crystal  space group  case  functional  remark  result
free-standing TiO2(001) (α-PbO2-type parent phase, Pbcn, No. 60, thickness of 6 cation layers)  -  2×1 slab supercell, top and bottom each binding 5 H2O per 50 Å² cell, (hkl) in the 4.5 × 5.5 × 4.9 Å setting  PBEsol on r²SCAN+rVV10 geometries  not checked against measurements; these methods wrongly put other TiO2 phases below rutile  total energy minus the energies of bulk rutile (P42/mnm) and isolated H2O at 0 K -172.4 meV per cation; relative energy of the corresponding bulk phase (bulk rutile, P42/mnm, taken as zero) -23.0 meV per cation
the aqueous cleavage of the Si-N bond of Si(NH2)2(OH)-N(SiH3)2 (a cluster model of silicon nitride) by water (helped by NH3)  -  3 further explicit waters, etchant at 1 mol/L, an alternative to the lowest path found, associative path  PBE0-D3(BJ)/SMD//B3LYP-D4  this method missed its lab check; ωB97M-V's Si-N barriers are far below those from measured etch rates  maximum Gibbs energy rise from the reactants or any minimum to a later transition state at 25 °C 84.2 kJ mol⁻¹
θ-TaN(0001), with a full layer of NH in the places of the next N  -  surface N atom (bonded to H and 3 Ta, and to Ta of the adsorbate; 0.1 Å above the adsorbate-free surface's top heavy atom; one of 2 alike) beside the adsorbed product of the step N-TaCl4* + H → N-TaCl3* + HCl (earlier: TaCl5 binds at N-H and loses Cl as HCl), at a coverage of 1.12/nm²  r²SCAN+rVV10  an idealized termination; the program warned about the relaxation's electronic state; the product may have lower forms  N-H bond distance 1.03 Å; min. N-Ta bond distance 2.15 Å; longest N–Ta bond 2.21 Å; distance from surface N to the bonded Ta atom of the adsorbate 2.13 Å
amorphous InGaZnO4  -  O atom (bonded to 3 In and 1 Zn; 3.11 Å from the defect) at an O vacancy holding one H (charge -1; as H on metal; the missing O was bonded to 1 In and 2 Ga; nearest metals Ga at 1.7 Å, Ga at 1.8 Å, In at 2.4 Å, Zn at 2.8 Å and Zn at 3.2 Å)  r²SCAN  such values missed their lab check; a learned potential made the glass; metals trap two of the electrons, and in HSE06 such forms are almost never as stable as charge +1  ¹⁷O quadrupole coupling constant (C_Q) -2.46 MHz; asymmetry parameter η of the electric field gradient tensor 0.77
Al5Mo  R-3c  rearranged defect that began as C on Mo's site  LAK + defect scattering theory  not checked against measurements; a host atom left its site as it relaxed; another form has nearly the same energy  Δρ0,avg/c in the dilute limit 79.4 μΩ cm per at.%
the reaction Mo(CH2CHCH2)4* → Mo(CH2CHCH2)3* + CH2CHCH2* on Mo(110) precovered with 11.4 O per nm²  -  1.75 nm² cell  harmonic transition-state theory on r²SCAN+rVV10//rev-vdW-DF2  the same calculation in rev-vdW-DF2 missed its lab check on clean surfaces' barriers; the layer has a lower arrangement that the search missed; may be too fast, as any rise to the separated fragments isn't counted  log10(kf/s⁻¹) at 200 °C -1.2; log10(kf/s⁻¹) at 300 °C 1.1; log10(kf/s⁻¹) at 400 °C 2.8; log10 γ (reaction probability per gas-phase collision with the surface, no blocking by the layer, 300 °C) -4.7
a-InGaO (In:Ga = 1:2)  -  Ga atom (neighbours O at 1.91, 1.97, 2.04, 2.09 and 2.34 Å; H at 1.65 Å; nearest metal Ga at 3.04 Å; 1.65 Å from the defect) at interstitial H (charge -1; as H on metal; nearest metals Ga at 1.7 Å, Ga at 1.9 Å, In at 3.3 Å, Ga at 3.4 Å and Ga at 3.4 Å)  r²SCAN ΔSCF  not checked against measurements; a learned potential made the glass; usually not the lowest form at this charge; without the cell's charged background, about 0.2 eV higher per unit of positive charge  Ga 2p core-level binding energy shift relative to the Ga average in the defect-free film -0.33 eV
amorphous In-Ga-Zn oxide (In:Ga:Zn = 4:1:1)  -  O atom (neighbours Ga at 1.83 Å (which has 4 O), In at 2.06 Å (5 O), In at 2.11 Å (5 O); 2.66 Å from the defect) at an O vacancy (charge +2; the missing O was bonded to 2 In and 1 Ga; nearest metals In at 2.3 Å, Ga at 2.6 Å, In at 2.8 Å, Zn at 3.0 Å and In at 3.8 Å), 1 eV broadening, energy scale calibrated to ZnO's measured peak  LAK with a full core hole on r²SCAN geometries  not checked against measurements; a learned potential made the glass  oxygen K-edge photoabsorption cross section at peak 1 of 3 0.94 Mb; peak absorption cross section at the oxygen K edge (2nd peak out of 3) 0.75 Mb; O K-edge NEXAFS cross section at the 3rd of 3 maxima 0.82 Mb
a shorted capacitor of polar (Pca21) HfO2 (001) between W(110) electrodes  -  8 cation planes thick, bcc W strained to fit the film, abrupt single-domain model, polarization counted from cubic fluorite, with 1 O removed for each outermost cation at its top interface, polarized away from the top interface  TASK on r²SCAN+rVV10 geometries  the same calculation in HSE06 missed its lab check  electron barrier height for polarization directed away from the interface 2.17 eV; Φn (P pointing toward the interface) 2.89 eV; p-type SBH (polarization away from the interface) 3.70 eV; Schottky barrier for holes ΦBp (P toward the contact) 2.99 eV
amorphous mixed oxide of indium, gallium and zinc in the atomic proportions 1:3:2  -  Ga atom (bonded to 4 O; 3.98 Å from the defect) at interstitial H (charge -1; as a hydroxyl; nearest metals Zn at 2.7 Å, Ga at 2.7 Å, Ga at 2.9 Å, In at 2.9 Å and Ga at 3.2 Å)  HSE06 on r²SCAN geometries  such values missed their lab check; a learned potential made the glass; metals trap two of the electrons, and in HSE06 such forms are almost never as stable as charge +1  quadrupole interaction constant C_Q of the ⁷¹Ga nucleus -12.6 MHz
polar Pca2₁ phase of HfO2 with 6.25 cat.% Al and 6.25 cat.% Ta  -  epitaxial constraint: polar phase (001), biaxial strain +2%, orientation of lowest energy for this phase, 1 SQS, Hf28Al2Ta2O64  r²SCAN  not checked against measurements  relative energy ΔE (vs. monoclinic film) 72.5 meV per formula unit
beta-Ga2O3  C2/m  Al on Ga's site next to Mg on Ga's site, in its lowest form at each charge  DD-r²SCAN  not checked against measurements  (+/0) donor level above the valence band 1.28 eV; pressure coefficient of the (+1/0) charge transition level with respect to the valence band edge -8 meV/GPa; pressure coefficient of the depth of the (+1/0) charge transition level below the conduction band edge 53 meV/GPa
gaseous SFBr  -  name: bromofluorosulfur  binary-encounter-Bethe (BEB) theory on G0W0 levels//ωB97X-D3(BJ)  not checked against measurements  total cross section for ionization by electron impact at 10 eV 0.0510 Å²; total cross section for ionization by electron impact at 12 eV 0.375 Å²; total cross section for ionization by electron impact at 15 eV 1.43 Å²; total cross section for ionization by electron impact at 20 eV 3.26 Å²; total cross section for ionization by electron impact at 30 eV 5.89 Å²; total cross section for ionization by electron impact at 50 eV 8.03 Å²
hexagonal La2O3  P-3m1  Sb_La defect, total magnetization (μB): 1 for q = +1, 0 for q = 0  r²SCAN  one charge is never the lowest (negative U); the host also self-traps holes; such energies were too low in their lab check  vertical photoluminescence energy for hole capture at charge 0 0.23 eV; vertical optical ionization energy, hole to the valence band, initial charge state +1 2.26 eV
WF6 adsorbed on Si-terminated tetragonal WSi2(112) precovered with 4.8 CH3 per nm²  -  1.24 nm² cell  rev-vdW-DF2  -  Bader charge on the adsorbate (net) -0.37 e; work function shift upon adsorption 1.07 eV; largest harmonic frequency of the adsorbed species 679 cm-1
amorphous mixed oxide of indium, gallium and zinc in the atomic proportions 1:1:4  -  In atom (with a share of the trapped electrons; neighbours O at 2.08, 2.15, 2.24, 2.41 and 2.48 Å; nearest metal Ga at 2.58 Å; 1.77 Å from the defect) at an O vacancy with one H 4.2 Å away (charge -1; as H on metal; the missing O was bonded to 1 In and 3 Zn; the metals nearest to the vacant site are Ga at 1.5 Å, In at 1.8 Å, Zn at 2.5 Å, Zn at 2.6 Å and Zn at 3.3 Å)  HSE06 on r²SCAN geometries  such values missed their lab check, which had only other elements; a learned potential made the glass; metals trap two of the electrons, and in HSE06 such forms are almost never as stable as charge +1  C_Q(¹¹⁵In) 353 MHz; asymmetry parameter η of the electric field gradient tensor 0.85